Calculated properties

1. Sr₂Si₃O₈ [#14]: r2SCAN ρ 3.43 g cm⁻³, decomposition energy ΔE_d (compound minus competing phases) 40 meV per atom, E_coh 6.27 eV/atom
2. Zn2Ge3O8 [P4332]: r2SCAN ρ 5.71 g cm⁻³, decomposition energy ΔE_d (compound minus competing phases) 5 meV per atom, E_coh 4.65 eV/atom [measured: density 5.72 g/cm³ (ordered spinel, X-ray density)]
3. CsLa₃SnTe₃ [#160]: r2SCAN ρ 5.49 g cm⁻³, decomposition energy ΔE_d (compound minus competing phases) 45 meV per atom, E_coh 4.38 eV/atom
4. Sc₂FeRh [#225]: r2SCAN ρ 6.19 g cm⁻³, decomposition energy ΔE_d (compound minus competing phases) 150 meV per atom, E_coh 4.99 eV/atom, density of states at the Fermi level 0.32 per eV per atom
5. SrCe₂O₄ [#63]: r2SCAN ρ 6.15 g cm⁻³, E_coh 6.43 eV/atom, density of states at the Fermi level 0.311 per eV per atom
6. strontium oxide [#194]: r2SCAN ρ 5.00 g cm⁻³, decomposition energy ΔE_d (compound minus competing phases) 40 meV per atom, E_coh 5.25 eV/atom [measured: SrO (Fm-3m): density 5.009 g/cm³ (298 K); SrO (rock salt, Fm-3m): cohesive energy 239.8 kcal/mol]
7. Ta₄Ga₂C₃ [#164]: r2SCAN ρ 12.42 g cm⁻³, decomposition energy ΔE_d (compound minus competing phases) 32 meV per atom, E_coh 7.23 eV/atom, density of states at the Fermi level 0.25 per eV per atom
8. Lu6Nb3C8 [P-31m]: r2SCAN ρ 9.98 g cm⁻³, decomposition energy ΔE_d (compound minus competing phases) 34 meV per atom, E_coh 6.84 eV/atom, density of states at the Fermi level 0.24 per eV per atom